Simulation summary

Within MACE-MPA-0 (machine-learned potential), MgZnSn₂O₆ (R3, No. 146) is found to have a Hill-averaged shear modulus G_H of 57.71 GPa, an E_Hill of 153.1 GPa, an elastic stiffness c11 of 269.2 GPa, an elastic stiffness c12 of 125.2 GPa, an elastic stiffness c13 of 84.11 GPa and an elastic stiffness c33 of 215.7 GPa.
Within PET-OMat-S+D3(BJ) (machine-learned potential), P₂Se (P2₁/m, No. 11) is found to have a Hill-averaged shear modulus G_H of 30.23 GPa, an E_Hill of 70.86 GPa and a ν (Hill average) of 0.172.
Within r2SCAN, Sn₃SeTe₂ (P-3m1, No. 164) is found to have a Hill-averaged shear modulus G_H of 30.36 GPa, an E_Hill of 74.95 GPa, an elastic stiffness c11 of 85.71 GPa, an elastic stiffness c12 of 21.68 GPa, an elastic stiffness c13 of 34.56 GPa and an elastic stiffness c33 of 70.54 GPa.
Co₂Ge₂Si (P-3m1, No. 164) was studied in MACE-MPA-0 (machine-learned potential), where its Hill-averaged shear modulus G_H equals 65.00 GPa, its E_Hill equals 174.0 GPa, its elastic stiffness c11 equals 262.2 GPa, its elastic stiffness c12 equals 133.5 GPa, its elastic stiffness c13 equals 136.7 GPa and its elastic stiffness c33 equals 281.0 GPa.